Calculated properties

| formula | symmetry | system | theory | remark | result |
|---|---|---|---|---|---|
| melt-quenched amorphous InGaZnO$_4$ (quench rate 270 K/ps) | - | Ga atom (neighbours O at 1.87, 1.87 and 1.87 Å; H at 1.53 Å; nearest metal Zn at 3.02 Å; 1.53 Å from the defect) at an O vacancy with one H 4.6 Å away (charge +1; as H on metal; the missing O was bonded to 1 In and 3 Zn; the metals nearest to the vacant site are Zn at 1.9 Å, Zn at 2.3 Å, In at 2.6 Å, Zn at 2.9 Å and Ga at 3.2 Å) | HSE06 ΔSCF on r²SCAN geometries | not checked against measurements; a learned potential made the glass; includes a lasting rearrangement of the glass; without the cell's charged background, about 0.2 eV higher per unit of positive charge | Ga 2p chemical shift in binding energy, referenced to the average of all Ga sites in the defect-free film -0.81 eV |
| a shorted capacitor of polar (Pca21) Hf0.5Zr0.5O2 (111) between Ru(0001) electrodes | - | 6 cation planes thick, ordered alloy, hcp Ru strained to fit the film, single domain, polarization counted from cubic fluorite, with Ga in place of all the outermost cations and 1/2 O removed for each outermost cation at its top interface, polarized toward the top interface, planes counted from the interface that the polarization points away from | r²SCAN+rVV10 | not checked against measurements; an interface reacted | LDOS at E$_F$ (cation plane 1) 0.081 per eV per cation; LDOS at E$_F$ (cation plane 2) 0.0046 per eV per cation; LDOS at E$_F$ (cation plane 3) 0.00022 per eV per cation; LDOS at E$_F$ (cation plane 4) 0.00036 per eV per cation; LDOS at E$_F$ (cation plane 5) 0.0095 per eV per cation; LDOS at E$_F$ (cation plane 6) 0.060 per eV per cation |
| heavily Cd-doped InAlP$_2$ (P-4m2) with 3.12% substitution on the Al sublattice (3.4×10²⁰ cm⁻³) | - | long-range-ordered alloy, regularly spaced neutral dopants, constrained to the pristine r2SCAN cell, no SO coupling | TASK on r²SCAN geometries | not checked against measurements | E$_V$(doped) − E$_V$(undoped) with the host cores aligned 0.065 eV; unfolded spectral weight of the valence band maximum 90 %; atom-projected weight of Cd at the valence band edge E$_V$ 2.0 %; change in CBM energy due to doping, with the host atom cores as reference 0.026 eV; spectral weight retained by the conduction band edge 98 %; Cd contribution to the conduction band minimum 0.2 % |
| ZnTe | - | H in an interstitial position ($\mathrm{H_{i}}$), defect charge of -1 | HSE06 | rough, as an atom is too loosely held to be harmonic | k$_{stretch}$(H–Te) for the 6th nearest Te 0.3 eV/Å² |
| a-SiCN:H with 21 at.% H (modeled as Si$_{46}$N$_{32}$C$_{26}$H$_{28}$) | - | reaction Si-N + H2 → Si-H + H-N of one molecule with one Si-N bond, for the bond with the lowest-energy transition state found | rev-vdW-DF2 on r²SCAN+rVV10 geometries | barely checked against measurements; the glass is a bond-switching model; this glass's gap and easiest reactions may be those of defects; probably about 0.2 eV too low, to judge by coupled cluster on molecules | activation energy E$_a$ from the lowest-energy pre-reaction state at the bond 0.87 eV |
| ZrC | Fm$\bar{3}$m, no. 225 | under uniaxial tension along [100], all other stress components relaxed | PBEsol | the same calculation in r2SCAN missed its lab check; in r2SCAN an instability sets in before the peak | theoretical tensile strength, taken at the first true-stress peak 33.3 GPa |
| In-Zn-O in the amorphous phase (In:Zn at. ratio 1:3) | - | O atom (bonded to 4 Zn; 3.07 Å from the defect) at an O vacancy holding two H (charge 0; as two H on metals; the missing O was bonded to 4 Zn; nearest metals Zn at 1.7 Å, Zn at 2.0 Å, Zn at 2.5 Å, Zn at 3.1 Å and Zn at 3.4 Å) | r²SCAN | not checked against measurements; a learned potential made the glass; includes a lasting rearrangement of the glass; with the core hole its sign may differ | initial-state ΔBE(O 1s) vs. the O mean in the defect-free film 0.64 eV; O 1s binding energy shift without final-state effects, relative to the same atom in the absence of the defect 0.46 eV |
| 4H-SiC | P6$_3$mc, no. 186 | Mg substituting for Si paired with vanadium substituting for Si, 4H polytype, charge 0, spin 1/2, on the hexagonal site of Si and the quasi-cubic site of Si, about C1 symmetry, nucleus: V with 4 C at 1.82 to 1.94 Å, part of the defect, 4.98 Å from the atom with the most spin | DD-PBE0 on HSE06 geometries | - | integrated spin magnetization in the atom's Voronoi volume 0.002 electrons |
| Mo | Im$\bar{3}$m, no. 229 | periodically ordered alloy containing 1 Os_Mo per 16 Mo lattice sites, neutral Mo$_{15}$Os supercell, space group Pm-3m, uniaxial tension along [100], transverse stresses relaxed | RPBE | - | tensile stress (true) at 1% extension 3.33 GPa; tensile stress (true) at 2.5% extension 8.08 GPa; tensile stress (true) at 5% extension 15.0 GPa; tensile stress (true) at 7.5% extension 20.1 GPa; tensile stress (true) at 10% extension 23.3 GPa; tensile stress (true) at 11.2% extension 24.0 GPa |
| zinc-blende GaAs | F-43m | Ta on Ga's site, net spin 1 μB at charge +1 and 2 μB at charge 0 | HSE06 | - | mass-weighted atomic displacement between the relaxed +1 and 0 charge states 1.29 amu^½ Å; peak atomic displacement for the +1/0 charge-state pair 0.04 angstrom |
| ordered Mg$_{0.125}$Zn$_{0.875}$Se | F$\bar{4}$3m, no. 216 | Ag substituting for Mg ($\mathrm{Ag_{Mg}}$), ordered phase of the alloy | HSE06 | a lower state may be missing | free-to-bound emission linewidth at 300 K (electron capture in charge state 0) 0.23 eV |
| the transition state for diffusion of N into the Si/Ti-terminated C54-TiSi2(131) surface | - | axes a < b < c, the most weakly bound atom of an adsorbed layer of 9.5 N atoms/nm² (7 per cell), with the others left on the surface, between its most stable site on the surface and that up to 2.15 Å deep | rev-vdW-DF2 | the layer reconstructs the surface, and other reconstructions may be lower | height of N relative to the top atomic plane of the clean surface -0.80 angstrom; shortest d(N–Si) 1.79 angstrom; shortest d(N–Ti) 2.04 angstrom; r(N···N) to the closest other N in the layer 2.69 angstrom; Bader effective charge of N -2.16 e |
| Ga-Zn-O in the amorphous phase (Ga:Zn at. ratio 5:1) | - | O atom (bonded to 1 Ga and 2 Zn; 2.47 Å from the defect) at interstitial H (charge -1; as H on metal; nearest metals Ga at 1.6 Å, Zn at 2.0 Å, Ga at 3.1 Å, Zn at 3.1 Å and Zn at 3.2 Å) | LAK on r²SCAN geometries | such values missed their lab check; a learned potential made the glass; usually not the lowest form at this charge; includes a lasting rearrangement of the glass | ¹⁷O QCC (C_Q) 5.02 MHz |
| alpha-Al$_2$O$_3$ | - | Cl–F complex ($\mathrm{Cl_{O}}$–$\mathrm{F_{O}}$), charge +1, spin 1/2, about C1 symmetry, nucleus: Al with 4 O at 1.77 to 2.01 Å and 1 Cl at 2.18 Å, 2.56 Å from the atom with the most spin | DD-PBE0 on HSE06 geometries | this charge is never the stable one; the sign means little, as η is near 1 | ²⁷Al quadrupolar coupling constant -6.46 MHz |
| Al$_3$Y | P6$_3$/mmc, no. 194 | C–vacancy complex ($\mathrm{C_{i}}$–$\mathrm{V_{Y}}$) | RPBE + defect scattering theory | not checked against measurements; probably only metastable against splitting into two defects; another form has nearly the same energy | isotropic average of the dilute-limit defect resistivity per at.% 50.5 μΩ cm per at.% |
| AbbA CbA-stacked PtSSe/GaS heterobilayer with PtSSe on top (Se-Pt-S from the bottom) | - | sites labeled bottom to top, uppercase for anions and lowercase for cations, strained to the same lattice parameter | rev-vdW-DF2 | not checked against measurements | calculated E$_{gap}$ 1.52 eV |
| palladium (111) surface, bare before adsorption, with 11.4 × 10¹⁴ F atoms/cm² adsorbed | - | reaction 1/2 F2(g) → F(surface), cell area 0.79 nm² | RPBE//r²SCAN+rVV10 | r2SCAN+rVV10 missed its lab check; a rebuilt layer, which a real surface needn't reach; its electronic state is in doubt; r2SCAN+rVV10's magnetism here may be an artefact | average reaction energy from zero to this coverage -1.67 eV; average reaction energy from 7.6 per nm² to this coverage -1.50 eV |
| chlorinated monoclinic HfO$_2$($\bar{1}$11) surface at a Cl coverage of 9.2 nm⁻² | - | reaction Hf(CH3COO)3* + Cl* → Hf vacancy + HfCl(CH3COO)3(g) at a top Hf atom (originally bonded to 4 O and 3 Cl), cell area 1.31 nm² | ωB97M-V//r²SCAN+rVV10 | not checked against measurements; includes the strain of a crowded layer; may include a rearrangement of the surface | energy to desorb the etch product 3.80 eV |
| the gas-phase dissociative electron attachment e⁻ + MnCp(CO)2(PF3) → MnCp(CO)2⁻ + PF3 | - | - | r²SCAN-D4//ωB97X-D3(BJ) | not checked against measurements; the double hybrid and the other functionals disagree | reaction threshold energy from thermochemistry at 0 K 0.67 eV |
| MoC | P-6m2 | Cd migration by the interstitial mechanism | r²SCAN | - | net atomic charge of Cd from Bader analysis, lowest-energy state -0.02 e; magnetic moment of Cd in the lowest-energy state 0 μB; defect relaxation volume in the ground state 21.4 Å³; nearest cadmium-carbon separation in the lowest-energy state 2.07 angstrom; nearest cadmium-molybdenum separation in the lowest-energy state 2.34 angstrom |
| clean germanium (001) surface with a 2×1 reconstruction | - | reaction Si2Cl6(g) → SiCl3* + SiCl3* (dissociative adsorption; the two halves go to opposite ends of two neighbouring dimers) at whichever two nearby dimer atoms give the lowest path (bare Ge and bare Ge), surface supercell of 2.56 nm² | r²SCAN+rVV10 | - | length of the shorter of the two newly formed Si–Ge bonds in the product 2.36 angstrom; newly formed Si-Ge bond length in the product (longer of two) 2.37 angstrom |
| Ag | Fm-3m | free-standing 1.19 nm thick (111) film, 5 atomic layers, with 6.9 N atoms/nm² adsorbed in an ordered layer on the top face, 300 K, current along [10-1] | r²SCAN | not checked against measurements; magnetic here, unlike the bulk, perhaps spuriously; functionals differ widely on its moments; the adsorbed layer is unstable against desorbing as molecules | ballistic conductance per unit width G/W 8.23 G₀/nm; area-specific ballistic conductance G$_{bal}$/A 0.538 ×10¹⁵ S/m²; conductance per unit cross section relative to bulk in the ballistic limit 0.593; electrical conductivity normalized to the bulk value for the same constant relaxation time 0.387; relative contribution of the majority spin channel to the total ballistic conductance 49 %; ballistic conductance normalized to the clean-film value in the same crystallographic direction 0.584 |
| cubic Y2O3 | Ia-3 | Ca on Y's site next to interstitial H, charge -1, spin 1/2, on the Y site with 6 O at a mean 2.28 Å, about C1 symmetry, nucleus: O with 4 Y at 2.26 to 2.31 Å and 1 H at 2.51 Å, 2.51 Å from the atom with the most spin | PBEsol on HSE06 geometries | this charge is never the stable one | a$_{iso}$(¹⁷O) -11.8 MHz; anisotropic ¹⁷O hyperfine coupling constant b (A∥ = a + 2b) -9.41 MHz; ¹⁷O nuclear quadrupole coupling e²Qq/h -0.88 MHz; integrated spin magnetization in the atom's Voronoi volume 0.059 electrons |
| alpha-quartz GeO$_2$ | - | Y substituting for Ge ($\mathrm{Y_{Ge}}$), total spin moment of 1 μB in the 0 charge state and 0 μB in the -1 charge state | DD-r²SCAN | the same atoms are lower as another defect; such values missed their lab check | E$_{em}$^vert (e⁻ capture, initial q = 0) 2.51 eV; vertical optical ionization energy, electron to the conduction band, initial charge state -1 6.20 eV; E$_{em}$^vert (h⁺ capture, initial q = -1) 1.63 eV; Franck-Condon photoionization energy for hole release from charge 0 5.31 eV |
| bare Rh(111) | - | Cl atom (in Cl3MoO; bonded to Mo, and to 2 Rh of the surface) of the adsorbed product of the step MoOCl4 → MoOCl3* + Cl*, coverage 1.01 per nm² | r²SCAN ΔSCF on r²SCAN+rVV10 geometries | its lab check passed, but had no case like this; the product may have lower forms | Cl 2p3/2 binding energy (referenced to the Fermi level, calibrated to one measured line) 198.56 eV |
| In-Zn-O in the amorphous phase (In:Zn at. ratio 1:2) | - | In atom (bonded to 6 O at 2.06 to 2.36 Å), defect-free quenched configuration #5 | HSE06 on r²SCAN geometries | such values missed their lab check, which had only other elements; a learned potential made the glass; the sign means little, as η is near 1 | ¹¹⁵In nuclear quadrupole coupling constant (C_Q) 171 MHz |
| non-crystalline Al$_2$SiO$_5$ | - | reaction Al-O + NH3 → Al-NH2 + H-O of one molecule with one Al-O bond, at one 1.72 Å bond selected for low transition-state and product energies, attacked Al coordinated by 4 O, leaving O by 2 Al, Al–O–Al angle 169° | PBE0-D3(BJ) on r²SCAN+rVV10 geometries | barely checked against measurements; a learned potential made the glass; other bonds change too; probably about 0.2 eV too low, to judge by coupled cluster on molecules; the search is unsure in glasses with a metal; includes the molecule's move from another atom, where it may react more easily; the attacked bond doesn't fully break | activation energy E$_a$ from the lowest-energy pre-reaction state at the bond 1.36 eV |
| O vacancy with Mg in place of Hf beside it near the interface of monoclinic HfO2(001) on amorphous SiO2 | - | at a depth of 0.7 Å in monoclinic HfO$_2$ from interface 1 | HISS | one site in one model; a hybrid's energy for a metal is a doubtful reference; not checked against measurements | passivation reaction energy (negative if exothermic) exchanging atoms with hcp Mg and hcp Hf (Fermi level at mid-gap of monoclinic HfO2) 2.80 eV |
| tetragonal (P42/nmc) HfO2 with Be on 3.12% of the cation sites and compensating vacancies on 1.56% of the O sites | - | clamped to the polar phase's (001) plane at -2% biaxial strain, in its own lowest orientation, one quasi-random Hf31BeO63 cell | HSE06 on r²SCAN+rVV10 geometries | the same calculation in r2SCAN+rVV10 missed its lab check; the tetragonal cell is distorted, and is tetragonal only on average | total energy relative to the ferroelectric orthorhombic (Pca2_1) film 17.1 meV per formula unit |
| pristine monoclinic ZrO$_2$($\bar{1}$11) | - | N atom (bonded to N and C, and to Zr of the surface) of intact adsorbed benzotriazole, areal coverage of 0.75 per square nanometer | r²SCAN on r²SCAN+rVV10 geometries | less sure, as electrons probably drifted into a level that the hole pulls down | final-state partial charge on N from Bader analysis, including the charge of the core hole -0.80 e; number of electrons gained by the adsorbate on core-hole formation from Bader analysis, which overestimates the charge transfer 0.23 |
| gaseous SiMeCl3 | - | name: trichloro(methyl)silane | binary-encounter-Bethe (BEB) theory on G0W0 levels//ωB97X-D3(BJ) | not checked against measurements | total cross section for ionization by electron impact at 12 eV 0.0263 Å²; total cross section for ionization by electron impact at 15 eV 1.66 Å²; total cross section for ionization by electron impact at 20 eV 5.58 Å²; total cross section for ionization by electron impact at 30 eV 10.9 Å²; total cross section for ionization by electron impact at 50 eV 15.1 Å²; total cross section for ionization by electron impact at 70 eV 15.8 Å² |
| H interstitial near the Al$_2$O$_3$–Ge(001) interface | - | 0.3 Å into the Ge from interface 2, the lower (001) face of Ge against Al2O3, bonded to 1 O at charge +1, bonded to 1 O at charge -1 | HSE06 | one site in one model; one charge is only metastable; its rebonding leaves an atom further out short of a bond; this method missed its lab check | (+1/0) charge transition level above the Ge VBM 2.31 eV; E$_{CBM}$(Ge) − ε(+1/0) -1.64 eV; trap energy E$_T$ − E$_V$ for the +1/0 transition, with respect to the a-Al$_2$O$_3$ valence band 4.56 eV; CTL (+1/0) depth below the a-Al$_2$O$_3$ CBM 0.88 eV |